First-principles data

According to PBEsol on HSE06 geometries, a Cl-for-O substitution paired with a N-for-O substitution in monoclinic zirconia (charge -1, spin 1/2, on the O site with 4 Zr at a mean 2.21 Å and the O site with 3 Zr at a mean 2.09 Å, about C1 symmetry, nucleus: Zr with 7 O at 2.06 to 2.28 Å, 3.11 Å from the atom with the most spin) (remark: hardly checked against measurements for such a metal; the orbital term is left out, and may be large; the isotropic part lacks core polarization) has an axial hyperfine parameter b of ⁹¹Zr (defined by A∥ = a + 2b) of -6.64 MHz.